According to BEEF-vdW, Cu3AsTe4 [I-42m] (+3% shear deformation between [110] and [001]) has a density of states within about 0.2 eV of the Fermi level of 0.382 states/eV per atom. At the DFT-LDA level, C2N2O6S2 [C2/c] (remark: doubtful) shows a hole mass (harmonic mean over directions) of 6.305 m_e. According to vdW-DF3-opt2, CrB-type LaGa [Cmcm] has a density of states within about 0.2 eV of the Fermi level of 1.034 states/eV per atom and a mean Fermi velocity of 2.283 10⁵ m/s. At the DFT-LDA level, TiMo3As8 [Pm] shows a calculated band gap of 0.00 eV.